[r2SCAN+rVV10] cubic TiC(100) grown on tetragonal ScVO4(110) (remark: this method failed a lab check: work of separation): work of separation = 1.19 J/m^2
[r2SCAN+rVV10] TiN(001) deposited on ilmenite-type MgTiO3(10−14) (remark: this method failed a lab check: a work of adhesion's change between two substrates): work of separation = 0.85 J/m^2, metal–substrate work of adhesion Wa (not exceeding 2σ_metal) = 0.85 J/m^2, angle of contact = 122 degrees
[r2SCAN+rVV10] tetragonal Ta3B2(100) grown on hexagonal WC(10-10): work of separation = 5.32 J/m^2, shortest distance across the interface = 1.51 Å, work function difference (film minus the substrate) = -0.84 eV
[r2SCAN+rVV10] monoclinic Ni3Sn4(001) grown on rhombohedral CuAlO2(01-12) (remark: this method failed a lab check: work of separation): work of separation = 0.89 J/m^2
[r2SCAN+rVV10] CrB-type TaB(001) grown on stannite-type Ag2ZnSnS4(103) (remark: this method failed a lab check: work of separation): work of separation = 2.55 J/m^2
[r2SCAN+rVV10] Pnma LaInO3(110) on P63/mmc LiNbO2(0001): work of separation = 1.35 J/m^2, shortest distance across the interface = 1.86 Å, interface dipole (ID) = 1.64 eV
[r2SCAN+rVV10] C2/c Cu6Sn5(001) on I-42d ZnSiAs2(100) (remark: this method failed a lab check: work of separation): work of separation = 1.10 J/m^2
[r2SCAN+rVV10] face-centered cubic Pd(111) grown on CuAu-I-type MnPt(101): work of separation = 4.18 J/m^2, shortest distance across the interface = 2.68 Å, work function difference (film minus the substrate) = 0.33 eV
[r2SCAN+rVV10] hexagonal Pt2Si3(0001) grown on orthorhombic YGe(111): work of separation = 2.37 J/m^2, shortest distance across the interface = 2.41 Å, work function difference (film minus the substrate) = 0.62 eV
[r2SCAN+rVV10] rhombohedral Tl2O(0001) grown on monoclinic As2Te3(001): work of separation = 0.32 J/m^2, shortest distance across the interface = 3.25 Å, interface dipole (ID) = -0.29 eV
[r2SCAN+rVV10] orthorhombic Ca3GeO(110) grown on trigonal Nd2O2S(0001): work of separation = 1.53 J/m^2, shortest distance across the interface = 2.19 Å, interface dipole (ID) = 1.05 eV
[r2SCAN+rVV10] P6/mmm TaB2(10-12) on C2221 Y3TaO7(110) (remark: this method failed a lab check: work of separation): work of separation = 2.23 J/m^2
[r2SCAN+rVV10] tetragonal PdHg(110) grown on trigonal PtSe2(0001): work of separation = 0.89 J/m^2, shortest distance across the interface = 2.59 Å, work function difference (film minus the substrate) = -0.46 eV
[r2SCAN+rVV10] cubic PbSe(100) grown on stannite-type Cu2CdGeTe4(001): work of separation = 0.52 J/m^2, shortest distance across the interface = 2.42 Å, interface dipole (ID) = -0.46 eV
[r2SCAN+rVV10] cubic TiW(111) [bcc (111)] grown on α-GaGeTe(0001) (remark: this method failed a lab check: work of separation): work of separation = 1.78 J/m^2
[r2SCAN+rVV10] trigonal GaPO4(10-12) grown on monoclinic La2SiO5(010): work of separation = 1.51 J/m^2, shortest distance across the interface = 1.79 Å, interface dipole (ID) = 1.64 eV